Simulation summary

Q: What does r²SCAN+rVV10 give for a free-standing HfO₂ slab (parent phase: polar orthorhombic Pca21, orientation: (011), cation layers: 5) (without surface passivation, polar axis along [001]) (remark: not checked against measurements)?
A: The mean cation–anion bond length in cation layer 1 (numbered from the positively polarized face) is 2.068 Å, the mean cation–anion bond length in cation layer 2 (numbered from the positively polarized face) is 2.138 Å, the mean cation–anion bond length in cation layer 3 (numbered from the positively polarized face) is 2.112 Å, the mean cation–anion bond length in cation layer 4 (numbered from the positively polarized face) is 2.125 Å and the mean cation–anion bond length in cation layer 5 (numbered from the positively polarized face) is 2.080 Å.

Q: What does r²SCAN+rVV10 give for a free-standing (010) film of 6 cation layers cut from polar orthorhombic (Pca21) ZrO2 (polar axis c, with 2 × (O added as a peroxide) on each face per 27 Å² cell) (remark: not checked against measurements)?
A: The mean cation–anion bond length in cation layer 1 (numbered from the surface, average of the two faces) is 2.118 Å, the mean cation–anion bond length in cation layer 2 (numbered from the surface, average of the two faces) is 2.146 Å and the mean cation–anion bond length in cation layer 3 (numbered from the surface, average of the two faces) is 2.148 Å.

Q: What does r²SCAN+rVV10 give for a free-standing Hf₀.₅Zr₀.₅O₂ slab (parent phase: polar orthorhombic Pca21, orientation: (101), cation layers: 8) (polar c axis, alternating Hf and Zr planes, under +3% biaxial strain, clean surfaces) (remark: not checked against measurements; it may have no barrier to the lower form; only metastable)?
A: The mean cation–anion bond length in cation layer 1 (numbered from the positively polarized face) is 2.039 Å, the mean cation–anion bond length in cation layer 2 (numbered from the positively polarized face) is 2.131 Å, the mean cation–anion bond length in cation layer 3 (numbered from the positively polarized face) is 2.132 Å, the mean cation–anion bond length in cation layer 4 (numbered from the positively polarized face) is 2.127 Å, the mean cation–anion bond length in cation layer 5 (numbered from the positively polarized face) is 2.145 Å and the mean cation–anion bond length in cation layer 6 (numbered from the positively polarized face) is 2.153 Å.